First-principles data

When ZrTe<sub>2</sub> (zirconium(IV) telluride) (P6<sub>3</sub>mc) is calculated with SOGGA, the density of states within about 0.2 eV of the Fermi energy is 0.348 states/eV per atom.
We ran r²SCAN+D3(BJ) on NbS<sub>2</sub>F<sub>2</sub> (P-1) and found that its a is 5.308 Å, its cell parameter along the b axis is 5.846 Å and its cell parameter along the c axis is 6.725 Å.
We ran hybrid DFT (HSE06) on the (11-20) surface of Mo2C (R-3m) (10.4 Å film) and found that its E<sub>vac</sub> − E<sub>F</sub> is 4.0 eV. When Mo2C (phase not stated) is measured, the work function is 4.74 eV.
We ran r²SCAN+rVV10 on a nitrogen atom occupying a boron lattice site (3-fold site) in MgCrFe<sub>2</sub>B<sub>4</sub> (Pmmm) (sublattice concentration 1/16) and found that its largest local magnetic moment (spin contribution) is 2.045 μB.
When a magnesium atom occupying a silver lattice site (10-fold site) in SrAuAg<sub>2</sub> (R3m) (sublattice concentration 1/16) is calculated with DFT (r2SCAN), the substitution energy E<sub>sub</sub> is -0.1 eV.
We ran DFT-PBEsol on the neutral indium vacancy in HInO<sub>2</sub> (P2<sub>1</sub>3) (64-atom host supercell) (remark: doubtful: the cell isn't fully relaxed) and found that its net μ<sub>spin</sub> per cell is 3 μB and its largest local magnetic moment (spin contribution) is 0.584 μB.
When the neutral cobalt vacancy (site 1 of 5) in IrCo<sub>14</sub>Ni (P4/mmm) (32-atom simulation cell, with respect to the elemental phases) is calculated with MACE-MPA-0 (machine-learned potential), the defect formation enthalpy ΔH<sub>f</sub> is 1.9 eV.
We ran HSE06+D3(BJ) on HfTi<sub>2</sub>Se<sub>6</sub> (P-31m) (remark: doubtful) and found that its computed E<sub>g</sub> is 0.3 eV.
We ran DFT (r2SCAN) on the AuAg<sub>4</sub>Zn<sub>4</sub>(110) surface (I4/mmm) (18.6 Å thick film) (remark: doubtful: it includes the strain energy of another functional's geometry) and found that its surface energy γ is 1.0 J m-2.
We ran hybrid DFT (HSE06) on a (010) slab of RbSnCl<sub>3</sub> (rubidium trichlorostannate) (Amm2) (15.2 Å thick film) (remark: doubtful: the cells may differ in a second way, such as a distortion that only some of them made, so their differences needn't come from the stated change) and found that its E<sub>vac</sub> − E<sub>CBM</sub> is 2.7 eV.
We ran DFT (r2SCAN) on Y<sub>2</sub>Pd<sub>3</sub>AgAl<sub>4</sub> (P-4m2) and found that its a is 4.188 Å and its cell parameter along the c axis is 10.67 Å.
When neutral antisite tantalum on the chromium sublattice in Ta<sub>4</sub>MoCr (P4/mmm) (24-atom host supercell) is calculated with DFT-PBEsol, the density of states within about 0.4 eV of the Fermi energy is 1.024 states/eV per atom.
When SrRh<sub>2</sub>Bi<sub>2</sub> (P2<sub>1</sub>/m) is calculated with WC (remark: doubtful: it includes the strain energy of another functional's geometry), the formation energy per atom is -0.4 eV atom⁻¹.
We ran OFR2 on the neutral cadmium vacancy (site 1 of 2) in MgCd<sub>2</sub>ZnS<sub>4</sub> (R3m) (32-atom simulation cell, with respect to the elemental phases) (remark: doubtful: it includes the strain energy of another functional's geometry) and found that its defect formation enthalpy ΔH<sub>f</sub> is 4.2 eV.
When In<sub>4</sub>SbTe<sub>3</sub> (I4/mmm) is calculated with DFT (LDA) (remark: doubtful: it includes the strain energy of another functional's geometry), the formation energy per atom is -0.2 eV atom⁻¹.
When Ir<sub>3</sub>Co<sub>4</sub> (I4/mmm) is calculated with PET-OMat-S (machine-learned potential), the elastic stiffness coefficient c<sub>44</sub> is 182.7 GPa, the Hill-averaged Poisson ratio is 0.233, the polycrystalline longitudinal sound velocity is 5.102 km s⁻¹, the transverse elastic wave velocity in the polycrystal is 3.010 km s⁻¹ and the Θ<sub>D</sub> (elastic) is 427.2 K.
When rhodium at a substitutional site in α-elemental tin (sublattice concentration 1/32) is calculated with r²SCAN+D3(BJ), the substitution energy E<sub>sub</sub> is 1.1 eV.
When a (0001) film of Ta2WCo9 (about 12 Å thick ({111} on the underlying cubic axes), with Ru for the outermost Co) is calculated with DFT (r2SCAN), the density of states within about 0.2 eV of the Fermi energy is 1.092 states/eV per atom.
We ran DFT (LDA) on the LuMoO<sub>4</sub>Cl(010) surface (P-1) (11.9 Å thick film) and found that its E<sub>vac</sub> − E<sub>CBM</sub> is 5.4 eV.
We ran PBEsol+DMFT on SrVAlS4 (P4/nbm) and found that its max. long-lived d moment (PM state) is 2.024 μB and its max. instantaneous d moment is 2.301 μB.
We ran r²SCAN+rVV10 on the IrNi<sub>2</sub>Sb<sub>6</sub>(10-11) surface (P-31m) (11.3 Å thick film) and found that its computed E<sub>g</sub> is 0.0 eV.
When In2AlPSb2 (Pm) is calculated with PET-OMAD-S (machine-learned potential), the formation energy per atom is -0.1 eV atom⁻¹.
When a copper atom occupying an iron lattice site in full-Heusler Co<sub>2</sub>FeSi (sublattice concentration 1/8) is calculated with hybrid DFT (HSE06), the density of states within about 0.4 eV of the Fermi energy is 0.214 states/eV per atom, the DOS spin polarization near E<sub>F</sub> is 15.59 %, the net μ<sub>spin</sub> per cell is 41.17 μB and the largest local magnetic moment (spin contribution) is 3.252 μB.
When Li substituting for Zn (site 2 of 2) in MgZn2O3 (P21/m) (1 in 8) is calculated with DFT-PBEsol (remark: doubtful: the moment doesn't fit the electron count, so bands are partly filled on this k-mesh), the net μ<sub>spin</sub> per cell is 0.754 μB and the largest local magnetic moment (spin contribution) is 0.076 μB.